Computed values

PET-OMat-S+D3(BJ) (machine-learned potential) run on monoclinic ordered SnS1.5Se0.5 (Pm) finished: cell volume per atom = 24 Å³ per atom